hexagonal La2O3 [P-3m1], Ni on La's site, charge -1, spin 1, about C3v symmetry, nucleus: La with 7 O at 2.35 to 2.82 Å, 5.38 Å from the atom with the most spin by HSE06 (remark: hardly checked against measurements for such a metal; the isotropic part lacks core polarization) => lanthanum-139 principal hyperfine constant closest to zero 0.32 MHz, intermediate-magnitude principal value of the ¹³⁹La hyperfine tensor 0.32 MHz, largest-magnitude principal value of the ¹³⁹La hyperfine tensor 1.44 MHz
hafnon (hafnium silicate), La_Hf-La_Hf associate, charge -1, spin 1/2, about C2h symmetry, nucleus: La with 8 O at 2.27 to 2.50 Å, part of the defect, 2.33 Å from the atom with the most spin, mean of 2 alike by HSE06 (remark: the isotropic part lacks core polarization) => lanthanum-139 principal hyperfine constant closest to zero 77.4 MHz, intermediate-magnitude principal value of the ¹³⁹La hyperfine tensor -84.6 MHz, largest-magnitude principal value of the ¹³⁹La hyperfine tensor -90.5 MHz